Q: What does rSCAN give for TiNiAl<sub>4</sub> [Amm2]?
A: The DOS within ~0.2 eV of E<sub>F</sub> is 0.490 states/eV per atom.

Task: estimate the GGA-PBE result for the (10-10) surface of Ti2CN [P-3m1] (10.4 Å film).
Answer: DOS within ~0.2 eV of E<sub>F</sub> 0.573 states/eV per atom

Q: What does DFT-LDA give for the (001) surface of ZrTi2N3 [Immm] (4.6 Å film)?
A: The DOS within ~0.2 eV of E<sub>F</sub> is 0.559 states/eV per atom.

Task: estimate the GGA-PBE result for the (111) surface of Tb3Al [Pm-3m] (5.5 Å film).
Answer: DOS within ~0.2 eV of E<sub>F</sub> 4.350 states/eV per atom, spin polarisation in the vicinity of the Fermi level -68.20 % and maximum site-projected spin moment 5.760 μ_B

Task: estimate the GGA-PBEsol result for a sheet of NbMoWS6 [P1] (2 layers).
Answer: DOS within ~0.2 eV of E<sub>F</sub> 0.405 states/eV per atom

Q: What does GGA-PBE give for a CoNi<sub>2</sub>Si<sub>6</sub>(100) slab [I4/mmm] (7.6 Å film)?
A: The DOS within ~0.2 eV of E<sub>F</sub> is 0.275 states/eV per atom.

Task: estimate the GGA-PBE result for TiCrC<sub>2</sub> [R-3m].
Answer: DOS within ~0.2 eV of E<sub>F</sub> 0.495 states/eV per atom and Fermi-surface average of v<sub>F</sub> 2.806 10⁵ m/s

Q: What does r²SCAN give for a FeB-type TiSi(001) slab (5.0 Å film)?
A: The DOS within ~0.2 eV of E<sub>F</sub> is 1.075 states/eV per atom.

Task: estimate the r²SCAN+rVV10 result for the (11-20) surface of NaMoSO [R3m] (7.6 Å film) (remark: doubtful: the cells may differ in a second way, such as a distortion that only some of them made, so their differences needn't come from the stated change).
Answer: DOS within ~0.2 eV of E<sub>F</sub> 0.309 states/eV per atom

Task: estimate the DFT-LDA result for a sheet of 2H-NbS2 [P63/mmc] (2 layers).
Answer: DOS within ~0.2 eV of E<sub>F</sub> 0.849 states/eV per atom

Q: What does r²SCAN+rVV10 give for a sheet of NbWS4 [Cm] (1 layer)?
A: The DOS within ~0.2 eV of E<sub>F</sub> is 0.404 states/eV per atom.

Q: What does r²SCAN+rVV10 give for a FeRu(001) slab [Fd-3m] (7.3 Å film) (remark: not the ground state; doubtful)?
A: The DOS within ~0.2 eV of E<sub>F</sub> is 1.264 states/eV per atom.